Na3GaI4 (I4/mmm), neutral Na-on-Ga antisite, 32-atom cell, from the pure elements; DFT-r2SCAN; formation energy E_f: -2.38 eV
TaCs2Br6 (P-3m1); WC (remark: without LO-TO splitting); ω_max(Γ): 211 cm^-1
ordered Sc2As0.5Sb0.5Bi (P2/m); DFT-PBEsol; DOS near E_F (about ±0.4 eV): 0.264 states/eV per atom
Cd4HgS4Se (R3m); PET-OMAD-S (machine-learned potential); Hill-averaged shear modulus G_H: 15.58 GPa; isotropic Young's modulus in the Voigt–Reuss–Hill (VRH) scheme: 42.89 GPa; elastic stiffness coefficient c11: 84.60 GPa; elastic stiffness coefficient c12: 47.48 GPa; elastic stiffness coefficient c13: 41.91 GPa; elastic stiffness coefficient c33: 90.07 GPa
Cr4GeC2As(11-20) surface (P-6m2), 7.3 Å slab; TM; net magnetization: 0.65 μB/atom
Mo2W2Ta (R-3m); DFT-PBEsol; compression modulus: 282 GPa
ordered Mg0.5Zn0.5O (Pmmn); rigid-ion Morse (force field); compression modulus: 179 GPa
Y2GeAs(010) surface (Cmcm), 11.1 Å slab; DFT-r2SCAN; work function Φ: 3.85 eV